DFT results

G0W0@r2SCAN predicts that Cu₂Te [No. 194] has a lifetime of electrons at 2 eV by G0W0 of 8.6 fs, an inelastic mean free path of electrons at 2 eV by G0W0 of 8.7 nm, an inelastic mean free path of electrons at 5 eV by G0W0 of 2.5 nm, a lifetime of holes at 2 eV by G0W0 of 8.2 fs and an inelastic mean free path of holes at 2 eV by G0W0 of 2.1 nm.

G0W0@r2SCAN predicts that ordered Ba₀.₅Ca₀.₅Ag₂ [No. 191] has a lifetime of electrons at 2 eV by G0W0 of 4.6 fs, an inelastic mean free path of electrons at 2 eV by G0W0 of 1.9 nm, an inelastic mean free path of electrons at 5 eV by G0W0 of 0.6 nm, a lifetime of holes at 2 eV by G0W0 of 4.6 fs and an inelastic mean free path of holes at 2 eV by G0W0 of 2.3 nm.

G0W0@r2SCAN predicts that AgAuZn2 [I-4m2] has a lifetime of electrons at 2 eV by G0W0 of 22.0 fs, an inelastic mean free path of electrons at 2 eV by G0W0 of 26.6 nm, an inelastic mean free path of electrons at 5 eV by G0W0 of 5.8 nm, a lifetime of holes at 2 eV by G0W0 of 14.5 fs and an inelastic mean free path of holes at 2 eV by G0W0 of 16.5 nm.

G0W0@r2SCAN predicts that β-MgPd₃ [No. 221] has a lifetime of electrons at 2 eV by G0W0 of 7.3 fs, an inelastic mean free path of electrons at 2 eV by G0W0 of 5.7 nm, an inelastic mean free path of electrons at 5 eV by G0W0 of 2.3 nm, a lifetime of holes at 2 eV by G0W0 of 2.4 fs and an inelastic mean free path of holes at 2 eV by G0W0 of 0.6 nm.

G0W0@r2SCAN gives MgAu4Zn3 [R3] a lifetime of electrons at 2 eV by G0W0 of 19.5 fs, an inelastic mean free path of electrons at 2 eV by G0W0 of 15.4 nm, an inelastic mean free path of electrons at 5 eV by G0W0 of 4.1 nm, a lifetime of holes at 2 eV by G0W0 of 12.3 fs and an inelastic mean free path of holes at 2 eV by G0W0 of 10.9 nm.

G0W0@r2SCAN gives GaAl₂C [No. 166] a lifetime of electrons at 2 eV by G0W0 of 16.0 fs, an inelastic mean free path of electrons at 2 eV by G0W0 of 17.1 nm, an inelastic mean free path of electrons at 5 eV by G0W0 of 3.1 nm, a lifetime of holes at 2 eV by G0W0 of 11.1 fs and an inelastic mean free path of holes at 2 eV by G0W0 of 7.8 nm.

G0W0@r2SCAN predicts that Ta₂NbB₂ [No. 65] has a lifetime of electrons at 2 eV by G0W0 of 18.3 fs, an inelastic mean free path of electrons at 2 eV by G0W0 of 10.2 nm, an inelastic mean free path of electrons at 5 eV by G0W0 of 1.0 nm, a lifetime of holes at 2 eV by G0W0 of 10.2 fs and an inelastic mean free path of holes at 2 eV by G0W0 of 2.9 nm.

G0W0@r2SCAN predicts that Zr₅N₄ [No. 87] (start: r²SCAN) has a lifetime of electrons at 2 eV by G0W0 of 7.0 fs, an inelastic mean free path of electrons at 2 eV by G0W0 of 3.3 nm, a lifetime of holes at 2 eV by G0W0 of 4.3 fs, an inelastic mean free path of holes at 2 eV by G0W0 of 1.8 nm and an inelastic mean free path of electrons at 5 eV by G0W0 of 0.6 nm.

G0W0@r2SCAN predicts that TiHg₂ [No. 164] has a lifetime of electrons at 2 eV by G0W0 of 1.5 fs, an inelastic mean free path of electrons at 2 eV by G0W0 of 0.6 nm, an inelastic mean free path of electrons at 5 eV by G0W0 of 1.0 nm, a lifetime of holes at 2 eV by G0W0 of 3.2 fs and an inelastic mean free path of holes at 2 eV by G0W0 of 2.9 nm.

G0W0@r2SCAN gives AuGa₂ [No. 225] a lifetime of electrons at 2 eV by G0W0 of 17.6 fs, an inelastic mean free path of electrons at 2 eV by G0W0 of 18.5 nm, an inelastic mean free path of electrons at 5 eV by G0W0 of 4.1 nm, a lifetime of holes at 2 eV by G0W0 of 9.4 fs and an inelastic mean free path of holes at 2 eV by G0W0 of 9.4 nm.

G0W0@r2SCAN predicts that YTiSi [No. 129] (start: r²SCAN) has a lifetime of electrons at 2 eV by G0W0 of 4.5 fs, an inelastic mean free path of electrons at 2 eV by G0W0 of 1.2 nm, a lifetime of holes at 2 eV by G0W0 of 4.2 fs, an inelastic mean free path of holes at 2 eV by G0W0 of 0.9 nm and an inelastic mean free path of electrons at 5 eV by G0W0 of 0.4 nm.

G0W0@r2SCAN gives Ba₃N [No. 193] (start: r²SCAN) a lifetime of electrons at 2 eV by G0W0 of 1.9 fs, an inelastic mean free path of electrons at 2 eV by G0W0 of 0.5 nm, a lifetime of holes at 2 eV by G0W0 of 6.8 fs, an inelastic mean free path of holes at 2 eV by G0W0 of 0.6 nm and an inelastic mean free path of electrons at 5 eV by G0W0 of 0.2 nm.